First-principles data

* ordered BiSb2Te2.5Se0.5 (P3m1): r2SCAN+D3(BJ) (remark: doubtful: it includes the strain energy of another functional's geometry) mixing energy relative to Bi6Te5Se and Sb6Te5Se in the P3m1 structure 9.443 meV per atom